Simulation summary

r2SCAN+D3(BJ) run on HfTaSe2Te2 (P2/m) (remark: without LO-TO splitting) finished: highest Γ-point phonon frequency = 226 cm-1